AM05 predicts that trigonal CdMgSSe (P3m1, No. 156) has a hole effective mass m$_h$* harmonically averaged over directions of 0.451 m_e. PBEsol predicts that Rb3AgI4 (Cmmm) (remark: doubtful) has a hole effective mass m$_h$* harmonically averaged over directions of 3.334 m_e. WC gives BeZnTe2 (Pmn21) a hole effective mass m$_h$* harmonically averaged over directions of 0.281 m_e. LDA gives rhombohedral GeSi$_{13}$ (R3m, No. 160) a hole effective mass m$_h$* harmonically averaged over directions of 0.215 m_e. r²SCAN gives tetragonal SnMgPb$_2$Te$_4$ (P4mm, No. 99) a hole effective mass m$_h$* harmonically averaged over directions of 0.074 m_e. SCAN gives rhombohedral BeK$_2$RbCsAs$_2$ (R3m, No. 160) a hole effective mass m$_h$* harmonically averaged over directions of 1.593 m_e. WC predicts that orthorhombic AuRb$_4$I$_3$ (Cmmm, No. 65) (remark: doubtful) has a hole effective mass m$_h$* harmonically averaged over directions of 4.204 m_e. TPSS predicts that Ca2MgPAs (Cmc21) has a hole effective mass m$_h$* harmonically averaged over directions of 1.105 m_e.